Simulation summary

formula, symmetry, system, method, result
Sn5Ge3Pb4, P3m1, -, DFT (PBEsol), N(E) within ~0.4 eV of EF 0.310 states/eV per atom
FeGaMnNb, P-43m, -, DFT (PBEsol), N(E) within ~0.4 eV of EF 0.858 states/eV per atom; spin polarization near the Fermi level -54.47 %; maximum local spin moment 1.017 μ_B
Co6NbW, P-3m1, on the lattice of NbWIr6, DFT (PBEsol), N(E) within ~0.4 eV of EF 1.295 states/eV per atom; spin polarization near the Fermi level -36.57 %; maximum local spin moment 0.686 μ_B
Al5Co6Si, Cmmm, -, BLYP, N(E) within ~0.4 eV of EF 0.516 states/eV per atom; spin polarization near the Fermi level 23.34 %; maximum local spin moment 0.271 μ_B